Calculated properties

We ran r2SCAN on r2SCAN+rVV10 geometries on a surface Ir atom (bonded to H and 9 Ir, and to Si of the adsorbate; 1.1 Å below the adsorbate-free surface's top heavy atom; one of 2 alike) beside reacted SiH3(NiPr2) (split into C6H14NSi (on Ir and O), 2 × H (on Ir) and OH (with O from the slab, with no bond to the surface)) on Ir(111), with a quarter layer of O in fcc hollows (2×2) (coverage 0.98 per nm²) (remark: other products may be lower) and found that its ground-state Bader charge of Ir is -0.35 e, its Bader charge on core-ionised Ir, counting the hole's positive charge is -0.48 e and its initial-state Ir 4f7/2 CLS range over like atoms (max − min) is 0.20 eV.